Calculated properties

With ωB97X-D3(BJ), we obtain for gaseous Sb(SH)2⁺ (singlet, cation of: bis(sulfanyl)antimony) a Hirshfeld partial charge on antimony of 0.67 e and a Hirshfeld charge on each SH ligand of 0.16 e.